Computed values

Compound; Space group; System; Method; Result; experiment
HfPd2Se2Te4; P3m1; -1.6% biaxial strain in the (0001) plane; PBE+D3(BJ); "a-axis lattice constant 3.832 Å; lattice parameter c 16.63 Å; mass density 8.322 g/cm3; mean nearest-neighbour distance 2.678 Å; smallest first-neighbour distance of hafnium 2.861 Å; maximum distance from Hf to its first-shell neighbors 2.863 Å"; -
copper indium tin oxide CuInSnO4; Pmc21; -; DFT-PBEsol; "a-axis lattice constant 3.195 Å; unit-cell parameter b 9.703 Å; lattice parameter c 5.369 Å; mass density 7.204 g/cm3; mean nearest-neighbour distance 2.109 Å"; -
barium titanium niobium oxide Ba2TiNbO6; P4/mmm; +2% biaxial strain in the (001) plane; DFT-PBE; "a-axis lattice constant 4.158 Å; lattice parameter c 8.046 Å; mass density 6.106 g/cm3; mean nearest-neighbour distance 2.203 Å; smallest first-neighbour distance of niobium 2.013 Å; maximum distance from Nb to its first-shell neighbors 2.079 Å"; -
strontium hafnium tin oxide Sr2HfSnO6; P4/mmm; at 6 GPa; DFT-PBEsol; "a-axis lattice constant 5.694 Å; lattice parameter c 4.050 Å; mass density 7.187 g/cm3; mean nearest-neighbour distance 2.180 Å"; -
Ge2N4Si; Imma; -; DFT-PBE; "a-axis lattice constant 5.736 Å; unit-cell parameter b 5.765 Å; lattice parameter c 8.138 Å; mass density 5.662 g/cm3; mean nearest-neighbour distance 1.913 Å; smallest first-neighbour distance of germanium 1.888 Å"; -
MoSe2 (molybdenum(IV) selenide); -; atomically thin sheet; DFT-PBE; "a-axis lattice constant 3.321 Å; mean nearest-neighbour distance 2.543 Å; out-of-plane distance between the outermost atoms 3.342 Å; smallest first-neighbour distance of molybdenum 2.543 Å; maximum distance from Mo to its first-shell neighbors 2.543 Å"; -
Re-Al compound ReAl6; Cmcm; +0.8% uniaxial strain along [100]; DFT-PBE; "a-axis lattice constant 7.690 Å; unit-cell parameter b 6.613 Å; lattice parameter c 9.067 Å; mass density 5.015 g/cm3; mean nearest-neighbour distance 2.587 Å; smallest first-neighbour distance of rhenium 2.538 Å"; unstrained ReAl6 (Cmcm): density 5.1 g/cm³ (X-ray)
NbAs (niobium monoarsenide); I41md; -; DFT-PBE; "a-axis lattice constant 3.472 Å; lattice parameter c 11.75 Å; mass density 7.866 g/cm3; mean nearest-neighbour distance 2.631 Å; minimum pair distance r_min around Nb sites 2.631 Å"; a = 3.452, c = 11.68 Å (NbAs type), density 7.93 g/cm³ (tetragonal)
Ni-Cu-Al compound NiCuAl; P3m1; -; DFT-PBEsol; "a-axis lattice constant 2.648 Å; lattice parameter c 5.959 Å; mass density 6.847 g/cm3; mean nearest-neighbour distance 2.459 Å"; -
BCV; P-6m2; +2.4% biaxial strain in the (11-20) plane; DFT (LDA); "a-axis lattice constant 2.789 Å; lattice parameter c 3.415 Å; mass density 5.441 g/cm3; mean nearest-neighbour distance 1.819 Å; smallest first-neighbour distance of boron 1.589 Å; maximum distance from B to its first-shell neighbors 1.603 Å"; -
GeKLi3O4; P-1; -0.5% biaxial strain in the (001) plane; DFT-PBEsol; "a-axis lattice constant 5.453 Å; unit-cell parameter b 5.953 Å; lattice parameter c 6.734 Å; mass density 3.266 g/cm3; mean nearest-neighbour distance 1.923 Å; smallest first-neighbour distance of germanium 1.766 Å"; -
CGe2Si2Sn; Imm2; -1% biaxial strain in the (001) plane; DFT-PBEsol; "a-axis lattice constant 3.577 Å; unit-cell parameter b 3.799 Å; lattice parameter c 16.59 Å; mass density 4.891 g/cm3; mean nearest-neighbour distance 2.216 Å; smallest first-neighbour distance of carbon 2.017 Å"; -